First-principles data

r2SCAN+rVV10 run on Al₄LiSb₄Br (Pmn2₁, No. 31) finished: energy of formation = -0.47 eV per atom
PBEsol run on Mn₂WB₄ (Immm, No. 71) finished: shear modulus = 216 GPa, Young's modulus = 529 GPa
r2SCAN run on sillimanite (Al₂SiO₅) (Pnma, No. 62) finished: elongation of the equilibrium shape = 1.09, flatness of the equilibrium shape = 2.1, share of the equilibrium shape on its main form of face = 45 %, mean surface energy of the equilibrium shape = 1.29 J/m², formation energy of a 5 nm particle = -3.080 eV per atom, sphericity of the equilibrium shape = 0.82
HSE06 run on SnBa₃Te₄ (R3m, No. 160) finished: volume = 42.7 Å³ per atom